DFT results

According to PBEsol, monoclinic Ta3Nb2Te4 (space group Cm, monoclinic) (remark: doubtful: the cell and its end members may not have kept one structure) has an energy relative to the composition-weighted average of Nb5Te4 and Ta5Te4 in their I4/m forms of 17.26 meV atom⁻¹.